Computed values

We ran PBEsol on HSE06 geometries on N on O's site in ZrSiO4 in I41/amd (charge +2, spin 1/2, about C1 symmetry) (remark: a lower, rearranged state exists) and found that its spin population summed over all N atoms is 0.70 electrons, its spin population summed over all O atoms is 0.29 electrons, its spin population summed over all Si atoms is 0.01 electrons and its spin population summed over all Zr atoms is 0.00 electrons.
We ran r2SCAN on HSE06 geometries on N on O's site next to N on O's site in monoclinic ZrO2 in P21/c (charge -1, spin 1/2, on the O site with 4 Zr at a mean 2.21 Å and the O site with 4 Zr at a mean 2.21 Å, about Ci symmetry) (remark: this charge is never the stable one) and found that its spin population summed over all N atoms is 0.83 electrons, its spin population summed over all O atoms is 0.13 electrons and its spin population summed over all Zr atoms is 0.04 electrons.
When an osmium-on-silicon substitution in β-silicon nitride (Q = -1, S = 1/2, point group ~Cs) is calculated with PBEsol on HSE06 geometries, the spin population summed over all N atoms is 0.32 electrons, the spin population summed over all Os atoms is 0.59 electrons and the spin population summed over all Si atoms is 0.09 electrons.
When a nitrogen-on-oxygen substitution next to a sulfur-on-oxygen substitution in zinc oxide (ZnO) (q = +2, S = 1/2, approximately C1 symmetry) is calculated with r2SCAN on HSE06 geometries, the spin population summed over all N atoms is 0.39 electrons, the spin population summed over all O atoms is 0.16 electrons, the spin population summed over all S atoms is 0.31 electrons and the spin population summed over all Zn atoms is 0.14 electrons.